Simulation summary

According to r²SCAN, SmScO3 (Pnma) has a density of 6.37 g cm⁻³ and an E_compound − E_competing phases of -24 meV per atom. According to r2SCAN+D4, Bi4Te3Se3 (R3m) has a density of 7.49 g cm⁻³ and an E_compound − E_competing phases of 1 meV per atom. At the r²SCAN level, RuTe2 (C2/m) (no spin) shows a density of 8.21 g cm⁻³ and an E_coh per atom of 3.90 eV atom⁻¹. As measured, RuTe2 (pyrite, Pa-3) has a density of 9.066 g/cm³. According to r²SCAN, Mg3Ir2In2 (R-3m) has a density of 8.71 g cm⁻³, an E_compound − E_competing phases of 19 meV per atom, an E_coh per atom of 3.83 eV atom⁻¹ and a total DOS at the Fermi energy of 0.42 per eV per atom. At the r²SCAN level, rhombohedral Th2Fe7 (R-3m) shows a density of 9.87 g cm⁻³, an E_compound − E_competing phases of 37 meV per atom, an E_coh per atom of 4.91 eV atom⁻¹ and a total DOS at the Fermi energy of 0.76 per eV per atom. According to GGA-PBEsol, CaAuP (calcium gold phosphide) (P6_3/mmc, hexagonal) has a density of 7.33 g cm⁻³, an E_compound − E_competing phases of -95 meV per atom and a total DOS at the Fermi energy of 0.12 per eV per atom. According to r2SCAN+rVV10, TiSn2O4 (Pbam) (no spin) has a density of 5.50 g cm⁻³ and an E_coh per atom of 5.58 eV atom⁻¹. At the r2SCAN+rVV10 level, CuAu-ordered AlInAs2 (P-4m2, tetragonal) shows a density of 4.80 g cm⁻³, an E_compound − E_competing phases of 12 meV per atom and an E_coh per atom of 3.60 eV atom⁻¹. According to GGA-PBEsol, HfIn4C4 (P-3m1) has a density of 8.17 g cm⁻³, an E_compound − E_competing phases of 874 meV per atom and a total DOS at the Fermi energy of 0.13 per eV per atom. According to r2SCAN+rVV10, CaPd6Sn4 (P-6m2) has a density of 9.18 g cm⁻³, an E_compound − E_competing phases of 10 meV per atom, an E_coh per atom of 4.52 eV atom⁻¹ and a total DOS at the Fermi energy of 0.30 per eV per atom. At the r²SCAN level, Y6Ni2Pt intermetallic (Immm, orthorhombic) shows a density of 6.52 g cm⁻³, an E_compound − E_competing phases of 35 meV per atom, an E_coh per atom of 4.88 eV atom⁻¹ and a total DOS at the Fermi energy of 0.73 per eV per atom. At the r2SCAN+rVV10 level, AgMg2InTe4 (silver magnesium indium telluride) (Pmn2_1, orthorhombic) shows a density of 4.85 g cm⁻³, an E_compound − E_competing phases of 12 meV per atom and an E_coh per atom of 3.10 eV atom⁻¹.